Simulation summary

| Formula | System | Functional | Remark | Ground-state Bader charge of Al [e] | Final-state Bader charge of Al, including the core-hole charge [e] |
|---|---|---|---|---|---|
| bare α-Al2O3(0001) | surface Al atom (bonded to 3 O, and to Se of the adsorbate; 0.6 Å above the adsorbate-free surface's top heavy atom) beside reacted H2Se (split into HSe (on Al) and H (on O)), coverage 0.73 per nm² | r2SCAN on r2SCAN+rVV10 geometries | other products may be lower | 2.42 | 2.61 |